Calculated properties

Compound  Case  Functional  0 K thermochemical limit for the reaction [eV]
gas-phase dissociative ionization e⁻ + C6H5I → C6H4I (SMILES Ic1[c]cccc1) + H⁺ + 2 e⁻  parent molecule: iodobenzene  PBE0-D3(BJ)//ωB97X-D3(BJ)  18.31